First-principles data

formula & system & functional & remark & result \\
\hline
a-InGaZnO (In:Ga:Zn = 3:1:1) & O atom (bonded to 3 In; 3.10 Å from the defect) at an O vacancy (charge +2; the missing O was bonded to 2 In and 2 Zn; nearest metals Zn at 2.2 Å, In at 2.5 Å, Zn at 2.6 Å, In at 2.7 Å and Zn at 3.6 Å) & r2SCAN & such values missed their lab check; a learned potential made the glass & ¹⁷O quadrupolar coupling constant C_Q 5.46 MHz; η$_{Q}$ 0.51 \\
a-InGaZnO (In:Ga:Zn = 4:1:1) & O atom (bonded to 5 In at 2.19 to 2.46 Å), defect-free, melt-quenched sample 6 & r2SCAN & such values missed their lab check; a learned potential made the glass & ¹⁷O quadrupolar coupling constant C_Q 1.23 MHz; η$_{Q}$ 0.17 \\
amorphous In-Zn-O with In:Zn = 1:5 & O atom (bonded to 4 Zn at 1.94 to 2.06 Å), defect-free, melt-quenched sample 4 & HSE06 on r2SCAN geometries & such values missed their lab check; a learned potential made the glass & ¹⁷O quadrupolar coupling constant C_Q -1.68 MHz \\
a-InGaZnO (In:Ga:Zn = 1:1:2) & O atom (bonded to 2 Ga and 1 Zn; 3.32 Å from the defect) at an O vacancy (charge 0; the missing O was bonded to 2 Ga and 1 Zn; nearest metals Ga at 1.5 Å, Ga at 1.7 Å, Zn at 2.0 Å, Zn at 3.5 Å and Ga at 3.6 Å) & LAK on r2SCAN geometries & such values missed their lab check; a learned potential made the glass & ¹⁷O quadrupolar coupling constant C_Q 4.97 MHz \\
amorphous InGaZnO4 of low density (4.75 g/cm³) & O atom (bonded to 3 In and 1 Ga; 3.37 Å from the defect) at an O vacancy with one H 3.0 Å away (charge -1; as H on metal; the missing O was bonded to 2 In and 1 Zn; the metals nearest to the vacant site are In at 1.4 Å, In at 2.4 Å, Zn at 2.6 Å, Ga at 3.1 Å and In at 3.7 Å) & HSE06 on r2SCAN geometries & such values missed their lab check; a learned potential made the glass; metals trap two of the electrons, and in HSE06 such forms are almost never as stable as charge +1 & ¹⁷O quadrupolar coupling constant C_Q 2.53 MHz \\
amorphous Ga-Zn oxide (Ga:Zn = 5:1) & O atom (bonded to 3 Ga; to 2 Ga and 1 Zn without the defect; 2.82 Å from the defect) at an O vacancy holding one H (charge +1; as H on metal; the missing O was bonded to 3 Ga and 1 Zn; nearest metals Ga at 1.7 Å, Ga at 2.1 Å, Ga at 2.3 Å, Zn at 2.8 Å and Ga at 3.5 Å) & LAK on r2SCAN geometries & such values missed their lab check; a learned potential made the glass & ¹⁷O quadrupolar coupling constant C_Q 4.61 MHz \\
amorphous In-Ga-O with In:Ga = 1:2 & O atom (bonded to 1 In and 2 Ga; 2.84 Å from the defect) at interstitial H (charge -1; as a hydroxyl; nearest metals Ga at 2.4 Å, Ga at 2.5 Å, Ga at 2.5 Å, In at 2.9 Å and Ga at 3.2 Å) & HSE06 on r2SCAN geometries & such values missed their lab check; a learned potential made the glass; metals trap two of the electrons, and in HSE06 such forms are almost never as stable as charge +1 & ¹⁷O quadrupolar coupling constant C_Q 5.90 MHz \\
amorphous Ga-Zn-O with Ga:Zn = 1:5 & O atom (bonded to 4 Zn; 3.92 Å from the defect) at interstitial H (charge -1; as a hydroxyl; nearest metals Zn at 2.5 Å, Zn at 2.5 Å, Zn at 3.3 Å, Zn at 3.4 Å and Zn at 3.6 Å) & HSE06 on r2SCAN geometries & such values missed their lab check; a learned potential made the glass; it may ionize in a larger cell; metals trap two of the electrons, and in HSE06 such forms are almost never as stable as charge +1 & ¹⁷O quadrupolar coupling constant C_Q 1.83 MHz \\